Computed values

formula; symmetry; case; functional; remark; average electron effective mass [m_0]; experiment
ordered BaZr0.5Ti0.5O3; P4/mmm, No. 123; under 8 GPa pressure; DFT (PBE); -; 0.61; -
KLaSn2O6; P4/mmm; -; optB86b-vdW; -; 0.22; -
monoclinic tungsten(VI) oxide; P2_1/c, No. 14; (001) plane strained biaxially by +4.5%; DFT (PBE); doubtful; 0.43; unstrained WO3 (P21/c): electron mass 0.9 m_e (298 K, approximate value)
HfTiI8; P2; -; DFT-LDA; doubtful; 2.09; -